- H-covered Si(001)-2×1, strained by −1.5% in its plane, reaction SiH4(g) + H* → SiH3* + H2(g) (exchange with a surface group; the molecule's Si atom gives one of its own H atoms to the leaving group, and takes the surface's) at a surface Si atom, 2.29 nm² surface cell: ωB97M-V//r2SCAN+rVV10 (remark: not checked against measurements) forward reaction barrier from the adsorbed state 2.56 eV, E$_{TS}$ relative to separated reactants 2.31 eV, E$_{a}$,rev (from adsorbed products) 2.45 eV, max(E$_{j}$ − E$_{i}$) over all states i and later states j of the reaction path, including the desorbed state 2.56 eV